Simulation summary

compound & space group & system & theory & remark & result \\
\hline
TiRuV$_{2}$O$_{6}$ & R3 & - & LDA & - & net magnetization 0.4 Bohr magnetons per atom \\
rutile germanium dioxide & P4$_{2}$/mnm & neutral H$_{\mathrm{i}}$, 24-atom simulation cell, O-rich chemical potentials & LDA & - & defect formation energy 1.5 eV \\
CaNiZnP$_{2}$(100) surface & I$\bar{4}$m2 & 3.9-Å-thick slab & PBEsol & - & density of states within about 0.2 eV of the Fermi energy 0.695 states/eV per atom \\
GeSi$_{2}$O$_{6}$ & C222 & - & PBEsol & - & average volume per atom 15 Å^3/atom \\
Cu$_{2}$NF & P$\bar{4}$m2 & - & PBEsol+D3(BJ) & - & density of states within about 0.4 eV of the Fermi energy 0.359 states/eV per atom \\
Ta$_{2}$NbGe$_{6}$(001) surface & C222 & 13.5-Å-thick slab & vdW-DF-cx & - & density of states within about 0.2 eV of the Fermi energy 0.643 states/eV per atom \\
Heusler Ni$_{2}$MnSn & - & In$_{\mathrm{Sn}}$, 12.5% In-doped & PBEsol & - & lattice parameter a 5.962 angstrom; mean dopant–neighbour distance over the 8 closest atoms 2.603 angstrom; change in average atomic volume -0.004 % \\
SnZnSe2 & R3m & - & LDA & without LO-TO splitting & highest-frequency Γ mode without LO–TO splitting 251 cm^-1 \\